Simulation summary

| Compound | Space group | Theory | Bulk modulus [GPa] |
|---|---|---|---|
| NaScHfO4 | No. 26 | r2SCAN | 127 |